Compound, System, Method, Remark, Result
free pair of neutral iron and silver atoms, "lowest electronic state found, relative to the separated-atom limit", scalar-relativistic LDA, not checked against measurements, interaction potential at an internuclear distance of 0.3 Å 7829.3 eV; interaction potential at an internuclear distance of 0.35 Å 5259.9 eV; interaction potential at an internuclear distance of 0.4 Å 3655.3 eV; interaction potential at an internuclear distance of 0.45 Å 2622.5 eV; interaction potential at an internuclear distance of 0.5 Å 1930.9 eV; interaction potential at an internuclear distance of 0.6 Å 1026.4 eV
free pair of neutral manganese and antimony atoms, "lowest electronic state found, relative to the separated-atom limit", scalar-relativistic LDA, not checked against measurements, interaction potential at an internuclear distance of 1.3 Å 42.64 eV; interaction potential at an internuclear distance of 1.4 Å 27.30 eV; interaction potential at an internuclear distance of 1.5 Å 17.12 eV; interaction potential at an internuclear distance of 1.6 Å 9.891 eV; interaction potential at an internuclear distance of 1.8 Å 2.154 eV; interaction potential at an internuclear distance of 2 Å -0.970 eV
an isolated pair of neutral Ti and Os atoms, "lowest electronic state found, relative to the separate atoms", scalar-relativistic CCSD(T), "not checked against measurements; lacks spin-orbit coupling, which matters here", interaction potential at an internuclear distance of 1.6 Å -1.817 eV; interaction potential at an internuclear distance of 1.8 Å -4.721 eV
free pair of neutral technetium and platinum atoms, "lowest electronic state found, relative to the separated-atom limit", scalar-relativistic LDA, not checked against measurements, interaction potential at an internuclear distance of 0.4 Å 7613.2 eV; interaction potential at an internuclear distance of 0.45 Å 5289.9 eV; interaction potential at an internuclear distance of 0.5 Å 3751.3 eV; interaction potential at an internuclear distance of 0.6 Å 2034.7 eV; interaction potential at an internuclear distance of 0.7 Å 1171.8 eV; interaction potential at an internuclear distance of 0.8 Å 684.7 eV
free pair of neutral strontium and tantalum atoms, "lowest electronic state found, relative to the separated-atom limit", scalar-relativistic PBE0, "not checked against measurements; lacks spin-orbit coupling, which matters here", interaction potential at an internuclear distance of 1.1 Å 144.7 eV; interaction potential at an internuclear distance of 1.2 Å 94.49 eV; interaction potential at an internuclear distance of 1.3 Å 62.15 eV; interaction potential at an internuclear distance of 1.4 Å 41.22 eV; interaction potential at an internuclear distance of 1.5 Å 27.10 eV; interaction potential at an internuclear distance of 1.6 Å 17.76 eV
free pair of neutral manganese and copper atoms, "lowest electronic state found, relative to the separated-atom limit", scalar-relativistic MP2, not checked against measurements, interaction potential at an internuclear distance of 1.6 Å 4.810 eV; interaction potential at an internuclear distance of 1.8 Å 1.248 eV; interaction potential at an internuclear distance of 2 Å -0.361 eV; interaction potential at an internuclear distance of 2.2 Å -0.997 eV
free pair of neutral boron and cesium atoms, "lowest electronic state found, relative to the separated-atom limit", scalar-relativistic PBE0, not checked against measurements, interaction potential at an internuclear distance of 0.6 Å 363.6 eV; interaction potential at an internuclear distance of 0.7 Å 224.3 eV; interaction potential at an internuclear distance of 0.8 Å 146.5 eV; interaction potential at an internuclear distance of 0.9 Å 98.97 eV; interaction potential at an internuclear distance of 1 Å 67.38 eV; interaction potential at an internuclear distance of 1.1 Å 45.30 eV
an isolated pair of neutral Cl and Pt atoms, "lowest electronic state found, relative to the separate atoms", scalar-relativistic r2SCAN, not checked against measurements, interaction potential at an internuclear distance of 0.7 Å 602.0 eV; interaction potential at an internuclear distance of 0.8 Å 360.5 eV; interaction potential at an internuclear distance of 0.9 Å 217.5 eV
free pair of neutral chromium and germanium atoms, "lowest electronic state found, relative to the separated-atom limit", scalar-relativistic MP2, not checked against measurements, interaction potential at an internuclear distance of 0.25 Å 8210.9 eV; interaction potential at an internuclear distance of 0.3 Å 5331.6 eV; interaction potential at an internuclear distance of 0.35 Å 3666.6 eV; interaction potential at an internuclear distance of 0.4 Å 2557.5 eV; interaction potential at an internuclear distance of 0.45 Å 1765.7 eV; interaction potential at an internuclear distance of 0.5 Å 1250.0 eV
free pair of neutral rubidium and zirconium atoms, "lowest electronic state found, relative to the separated-atom limit", scalar-relativistic MP2, not checked against measurements, interaction potential at an internuclear distance of 2.4 Å 1.000 eV; interaction potential at an internuclear distance of 2.6 Å 0.413 eV; interaction potential at an internuclear distance of 2.8 Å 0.079 eV; interaction potential at an internuclear distance of 3 Å -0.121 eV
an isolated pair of neutral Sn and Cs atoms, "lowest electronic state found, relative to the separate atoms", scalar-relativistic LDA, not checked against measurements, interaction potential at an internuclear distance of 2.4 Å 0.890 eV; interaction potential at an internuclear distance of 2.6 Å -0.132 eV; interaction potential at an internuclear distance of 2.8 Å -1.009 eV; interaction potential at an internuclear distance of 3 Å -1.471 eV
free pair of neutral molybdenum and tin atoms, "lowest electronic state found, relative to the separated-atom limit", scalar-relativistic ωB97M-V, not checked against measurements, interaction potential at an internuclear distance of 0.35 Å 8308.9 eV; interaction potential at an internuclear distance of 0.4 Å 5696.3 eV; interaction potential at an internuclear distance of 0.45 Å 4074.1 eV; interaction potential at an internuclear distance of 0.5 Å 3020.6 eV; interaction potential at an internuclear distance of 0.6 Å 1737.4 eV; interaction potential at an internuclear distance of 0.7 Å 1011.7 eV